MS-B86bl predicts that Au2SbSi (R-3m) (in the Au2GeSb lattice) has a D(E) averaged from about 0.2 eV below to about 0.2 eV above EF of 0.410 states/eV per atom and an average band velocity magnitude at EF of 10.49 10⁵ m/s.